Computed values

DFT (r2SCAN) run on orthorhombic LiCd2InSe4 (Pmn2_1, orthorhombic) finished: magnetic moment = 0.0 μB per atom
r²SCAN, for the best-conducting or the mean polarisation run on tetragonal Tb5Tl3 (I4/mcm, tetragonal) (remark: above a zero of ε1 at 0.54 eV that is too damped to count) finished: lowest plasmon energy (best-conducting or mean polarization) = 12.68 eV